Pd6SnTe2 (space group P-62m), (10-10) surface, 12.9 Å film
functional: PBEsol
work function φ: 4.61 eV

SrCa2Zn2Si2 (space group R-3m), neutral Sr-on-Ca antisite, 28-atom cell
functional: r2SCAN+SOC
N(E) within ~0.4 eV of EF: 0.394 states/eV per atom

CsHF2 (space group C2/m)
functional: PBEsol
remark: doubtful
harmonic mean of the directional hole effective masses: 3.474 mₑ

tetragonal RuCuAl3 (space group No. 107)
functional: PBEsol
mean atomic volume: 13.5 A^3/atom

YbCuBi (space group P63mc)
functional: MACE-MPA-0 (machine-learned potential)
mean atomic volume: 23.6 A^3/atom

AgFeS2O8 (space group C2/m), Mn substituting for Fe, 1 in 4
functional: HISS
remark: not the ground state
calculated max. energy gap near EF: 2.697 eV
calculated occupied-unoccupied gap: 2.697 eV
total magnetization of the cell: 19 Bohr magnetons
maximum local spin moment: 4.289 Bohr magnetons

tetragonal Ti5MoSi4 (space group No. 83)
functional: r2SCAN
ΔEf: -0.79 eV atom⁻¹

tetragonal Pt4Au5 (space group No. 139), Va_Au^{0} center (next to 6 Au and 6 Pt), supercell size: 27 atoms, chemical potential limit: Pt-rich
functional: PET-OMat-S (machine-learned potential)
formation energy E_f: 0.97 eV